First-principles data

Calculations on NEt3 adsorbed on β-Si3N4(0001) with 6.0 NH2 and 6.0 NH per nm² (coverage 0.67 per nm², intact) with r2SCAN+rVV10 yield a Q_Bader(adsorbate), net of 0.00 e and an adsorption-induced change in vacuum level, ΔE_vac of -0.16 eV.

Calculations on N₂H₄/α-cristobalite SiO₂(101), surface groups: 2.4 OSiMe3 nm⁻² + 2.4 OH nm⁻² (adsorbed as the whole molecule, 0.61 per square nanometre) with r2SCAN+rVV10 (remark: one of several forms of this termination) yield a Q_Bader(adsorbate), net of 0.07 e and an adsorption-induced change in vacuum level, ΔE_vac of -0.03 eV.

Calculations on CH₃CH(CH₃)O on the silicon-terminated (021) surface of C49-phase TiSi₂ (lattice parameters a < c < b) with rev-vdW-DF2 yield an adsorbate net charge from Bader charge analysis of -0.81 e, a work function shift on adsorption at 1 adsorbate per 1.36 nm² of -0.57 eV and a highest harmonic vibrational frequency of the adsorbate of 3022 cm-1.

With rev-vdW-DF2, we obtain for Si(CH₃)₂ on W(110) an adsorbate net charge from Bader charge analysis of -0.19 e, a work function shift on adsorption at 1 adsorbate per 1.14 nm² of -0.48 eV and a highest harmonic vibrational frequency of the adsorbate of 3021 cm-1.

Calculations on GaEt3 adsorbed on bare Cu(111) (coverage 1.14 per nm², intact) with r2SCAN+rVV10 yield a Q_Bader(adsorbate), net of -0.20 e and a ΔΦ of -0.55 eV.

With rev-vdW-DF2, we obtain for AlHBr on the mixed aluminum/scandium-terminated Al₃Sc (111) surface an adsorbate net charge from Bader charge analysis of -0.38 e, a work function shift on adsorption at 1 adsorbate per 1.16 nm² of 0.41 eV and a highest harmonic vibrational frequency of the adsorbate of 1463 cm-1.

Calculations on OH adsorbed on Al-terminated Al3Ti(110) with rev-vdW-DF2 yield an adsorbate net charge from Bader charge analysis of -0.96 e, a work function shift on adsorption at 1 adsorbate per 1.4 nm² of -0.18 eV and a highest harmonic vibrational frequency of the adsorbate of 3572 cm-1.

With rev-vdW-DF2, we obtain for atomic hydrogen adsorbed on molybdenum (110) with boron preadsorbed at 24.0 atoms/nm² (surface cell area 1.75 nm²) (remark: the search may have missed a lower arrangement of the layer) an adsorbate net charge from Bader charge analysis of -0.54 e, a Δφ on adsorption of 0.11 eV and a highest harmonic vibrational frequency of the adsorbate of 2458 cm-1.

With rev-vdW-DF2, we obtain for SiH₄/CoSi₂(111) (Si termination, CH₂CHCH₂ precoverage 6.3 nm⁻²) (surface cell area 1.12 nm²) (remark: the surface itself rearranges; the search may have missed a lower arrangement of the layer) an adsorbate net charge from Bader charge analysis of 0.00 e, a Δφ on adsorption of 0.03 eV and a highest harmonic vibrational frequency of the adsorbate of 2187 cm-1.

With r2SCAN+rVV10, we obtain for O₃ on O-terminated TiN(111), with a full O layer occupying the next N layer's sites (adsorbed as the whole molecule, 1.08 per square nanometre) (remark: an idealized termination; at best metastable, as a reacted form is lower in r2SCAN+rVV10; a bond of the surface opens) a Q_Bader(adsorbate), net of -0.99 e and a ΔΦ of 0.32 eV.

Calculations on cyclic C(CHC)CCCHCH adsorbed on the Ru(0001) surface with rev-vdW-DF2 yield an adsorbate net charge from Bader charge analysis of -1.18 e, a work function shift on adsorption at 1 adsorbate per 1.02 nm² of -0.61 eV and a highest harmonic vibrational frequency of the adsorbate of 3120 cm-1.

Calculations on atomic H adsorbed on bare rutile GeO₂(110) (areal density of adsorbates: 0.93 nm⁻²) with r2SCAN+rVV10 (remark: a self-trapped state could be lower; the gap nearly closes, so it's sensitive to the cell and method) yield a Q_Bader(adsorbate), net of 0.62 e, an adsorption-induced change in vacuum level, ΔE_vac of -0.97 eV and an absolute Hirshfeld spin moment of the adsorbate of 0.00 Bohr magnetons.